{"formula": "Tl₅US₅", "sg": "C2/m", "xc": "r²SCAN+rVV10", "occupation n_3p per S atom": 4.5, "centre of gravity of the occupied S 3p states with respect to the top of the valence band [eV]": -1.97}
{"formula": "Ca₃ScPt₄", "sg": "P4/mmm", "xc": "DFT-r2SCAN", "average Bader volume of Ca [Å³]": 12.5, "average Bader volume of Sc [Å³]": 10.1, "average Bader volume of Pt [Å³]": 28.1}
{"formula": "SrCa₂Ag₄", "sg": "Immm", "xc": "DFT-r2SCAN", "maximum ρλ over the transport axes [×10⁻¹⁶ Ω m²]": 26.7}
{"formula": "BaGeSe₃", "sg": "P2₁/c", "xc": "r²SCAN+rVV10", "hole mass along the b-axis [mₑ]": 0.55, "hole mass 4° off the c-axis [mₑ]": 1.4, "hole effective mass at 4° from the normal to the bc plane [mₑ]": 6.3}
{"formula": "Zr3NiRh2Ga3", "sg": "P-62m", "xc": "DFT-r2SCAN", "Ni NQCC (absolute value) [MHz]": 12.6, "highest-frequency Ni NQR line [MHz]": 6.30, "V_zz(Rh) [×10²¹ V/m²]": 17.0, "Rh-site field-gradient asymmetry parameter": 0.00, "V_zz(Ga) [×10²¹ V/m²]": -3.57, "Ga-site field-gradient asymmetry parameter": 0.76}
{"formula": "Sc5Ni2", "sg": "Ibam", "xc": "DFT-r2SCAN", "450 nm reflectance [%]": 48, "550 nm reflectance [%]": 48, "633 nm reflectance [%]": 50, "650 nm reflectance [%]": 51}
{"formula": "Lu₂MgCrO₆", "sg": "P1̄", "xc": "r²SCAN+U", "E_f [eV atom⁻¹]": -3.14}
{"formula": "Na8Si7O18", "sg": "R-3m", "xc": "DFT-r2SCAN", "occupation n_3p per Si atom": 1.0, "centre of gravity of the occupied Si 3p states with respect to the top of the valence band [eV]": -4.60, "occupation n_2p per O atom": 5.2, "centre of gravity of the occupied O 2p states with respect to the top of the valence band [eV]": -2.50}
{"formula": "ScInCl6", "sg": "C2", "xc": "r²SCAN+rVV10", "V/N [Å3/atom]": 26.1}
{"formula": "Y5CuIn4", "sg": "P4/mmm", "xc": "DFT-r2SCAN", "average Bader volume of Y [Å³]": 18.2, "average Bader volume of Cu [Å³]": 25.4, "average Bader volume of In [Å³]": 34.2}
{"formula": "BaCa₂Ag₂", "sg": "I4/mmm", "xc": "DFT-r2SCAN", "distance between nearest silver atoms [angstrom]": 2.84, "closest Ca–Ag contact distance [angstrom]": 3.18, "closest Ba–Ag contact distance [angstrom]": 3.78}
{"formula": "Bi7Cu4S12", "sg": "C2/m", "xc": "DFT-r2SCAN", "N(E_F) with SOC [per eV per atom]": 0.16}